AgInGeS4 (space group #82) / r2SCAN+rVV10 / net moment: 0.00 μB per atom
Na2Ge2S5 (space group Cmcm) / HSE06, with r2SCAN's spin-orbit correction / calculated band gap in the photodiode: 3.69 eV
LiMg2InTe4 (space group #121) / HSE06+D3 / calculated band gap: 2.72 eV
Ga2SbAs (space group #122) / HSE / calculated least direct gap: 1.07 eV [expt.: GaAs0.5Sb0.5 (alloy, F-43m): band gap = 0.81 eV]
Bi2VO5 (space group #40) / r2SCAN+U (remark: the magnetic order is undecided) / largest atomic moment: 0.74 μB / magnetisation: 0.10 T
chalcopyrite CuBSe2 (space group #122) / r²SCAN / density: 5.71 g/cm³ / energy above competing phases: 42 meV/atom / cohesive energy: 3.97 eV/atom
Cs2CdSnTe4(211) surface (space group #121) / r²SCAN / surface energy: 0.25 J/m²
B20 TcSi / r2SCAN with the coupling to phonons / Sommerfeld coefficient γ in r2SCAN, with any correction for spin-orbit coupling: 4.76 mJ/(mol K²)
Hf2NiGa3(11-23) surface (space group #166), spin-restricted / GGA-PBEsol / surface energy: 1.81 J/m²
Mn6Si2B (space group #189) / r2SCAN, from the optical spectrum / plasma energy of the free electrons: 3.93 eV
Ti2NbC3 (space group #71), spin-orbit: if heavy / r²SCAN / phonon-limited resistivity at 300 K along the best direction in r2SCAN, with any correction for spin-orbit coupling: 16.65 μΩ cm / ratio of the highest to the lowest resistivity by direction in r2SCAN, with any correction for spin-orbit coupling: 1.25 / phonon-limited resistivity at 77 K by Ziman's formula in r2SCAN, with any correction for spin-orbit coupling: 1.10 μΩ cm / rise of the phonon-limited resistivity with temperature at 300 K in r2SCAN, with any correction for spin-orbit coupling: 0.490 % per K / Drude lifetime of the electrons at 300 K in r2SCAN, with any correction for spin-orbit coupling: 9.4 fs / plasma energy in r2SCAN, with any correction for spin-orbit coupling: 5.41 eV
ZnMnFe4O8 (space group #216) / r2SCAN+U / free path beyond which half of the heat is carried at 300 K by the Boltzmann equation in r2SCAN+U: 143.4 nm / share of the heat-carrying phonons' scattering that is by four-phonon collisions at 300 K by the Boltzmann equation in r2SCAN+U: 4.9 % / share of the lattice thermal conductivity in r2SCAN+U at 300 K that is left in grains of 50 nm: 33.8 %
Co24Pt5 (space group #217) / r²SCAN / net moment: 1.61 μB per atom
Ca3Pr2Pb4 (space group P21/c) / r²SCAN (remark: 4f moments left out) / net moment: 0.00 μB per atom
BaSn2O3 (space group #15) / r²SCAN / shear modulus: 18 GPa / Young's modulus: 48 GPa
IrZn (space group #187) / r²SCAN / energy of formation: -0.22 eV per atom